First-principles data

With r²SCAN on PBEsol geometries, we obtain for randomly placed Si atoms on Ti sites in TiSi2 (Fddd) (2.9 per 100 lattice sites, or 9% of the Ti sites) a Fermi-level DOS per atom of 0.36 states/(eV atom).

With r²SCAN on PBEsol geometries, we obtain for Cu randomly substituted for Al in AlIr (Pm-3m) (11.8 defects per 100 lattice sites, i.e. 24% of the Al sublattice) a Fermi-level DOS per atom of 0.29 states/(eV atom).

Calculations on antisite disorder in CuAl (C2/m) (long-range order parameter 0.90, where 1 is ordered and 0 random) with r²SCAN on PBEsol geometries yield a Fermi-level DOS per atom of 0.20 states/(eV atom) and an E − E$_{perfect}$ per atom of 0.031 eV/atom.

With PBEsol on rescaled r²SCAN geometries, we obtain for an isolated 0.67 nm thick (110) slab of Rh (Fm-3m) (thickness: 5 atomic layers, adsorbate: N (ordered, top side only), coverage: 9.8 atoms/nm²) (remark: functionals differ widely on its moments) a DOS at E$_{F}$ per conductor atom of 1.79 states/(eV atom).